| compound | symmetry | theory | formation energy [eV per atom] |
|---|---|---|---|
| Ag4HfTe4 | I-42m | r2SCAN | -0.4 |
| Ba2SrY2Cu2PtO10 | C2/m | r2SCAN | -2.4 |